Simulation summary

Task: estimate the r²SCAN result for Zn in an interstitial position in Al1 Ni6 Ta1 in P63/mmc, no. 194.
Answer: change in total magnetic moment of the cell on adding one Zn atom 0.00 Bohr magnetons

Task: estimate the r2SCAN+rVV10 result for the Ga1 Nb3(100) surface in P42/n, no. 86.
Answer: surface energy 2.50 J/m2

Q: What does r2SCAN+rVV10 give for Sc1 Si1 Te3 in P21/m, no. 11?
A: The formation energy from the elements is -0.62 eV per atom.

Task: estimate the r²SCAN result for the Ca4 Ce1 N4(31-2) surface in C2/m, no. 12.
Answer: surface energy 0.70 J/m2

Task: estimate the PBEsol result for In1 Ir1 O4 in Cmmm, no. 65.
Answer: magnetic moment per atom 0.00 Bohr magnetons per atom

Q: What does r²SCAN give for the Ag1 Tl1 Y2(331) surface in Fm-3m, no. 225?
A: The workfunction is 3.40 eV.

Q: What does HSE06 give for Ag1 O48 Si23 in P1, no. 1?
A: The computed bandgap energy is 2.22 eV.

Task: estimate the r²SCAN result for α-diboron trioxide in P3121, no. 152.
Answer: magnetic moment per atom 0.00 Bohr magnetons per atom

Task: estimate the r²SCAN result for Be26 Bi1 Se27 in F-43m, no. 216.
Answer: crystallographic density D_x 4.43 g/cc, energy above the convex hull of competing phases 82 meV per atom, cohesive energy 3.97 eV per atom and DOS at the Fermi level 0.11 per eV per atom

Q: What does r²SCAN give for HfZr2Ge2 in P4/mbm?
A: The magnetic moment per atom is 0.00 Bohr magnetons per atom.

Task: estimate the the study of a defect (r2SCAN+rVV10, against HSE06's band edges, with one trapped carrier's self-interaction removed) result for Cu in an interstitial position in zinc-blende magnesium telluride.
Answer: defect formation enthalpy at mid-gap E_F under the growth conditions most favourable to the defect 1.27 eV and formation energy of the interstitial with the Fermi level at midgap, referenced to the pure element 1.27 eV

Task: estimate the r²SCAN result for the (10-1) surface of K4CrO4 in P-1.
Answer: r2SCAN-calculated adsorption energy E_ads for OH -1.54 eV, r2SCAN-calculated adsorption energy E_ads for OOH 1.62 eV and r2SCAN adsorption energy difference (OH minus OOH) -3.157 eV

Q: What does r²SCAN give for the alpha-ditantalum carbide(10-10) surface in P-3m1, no. 164?
A: The workfunction is 3.72 eV.

Task: estimate the r²SCAN result for Bi4In4O15(OH) in Pm (no spin).
Answer: formation energy from the elements -1.30 eV per atom

Task: estimate the r²SCAN result for SrGe(BO3)2 in R-3.
Answer: high-frequency dielectric constant ε_∞ (r2SCAN) 3.04

Task: estimate the r2SCAN+U result for F8 Li2 Mn3 in P4332, no. 212.
Answer: volume per atom 12.2 Å3/atom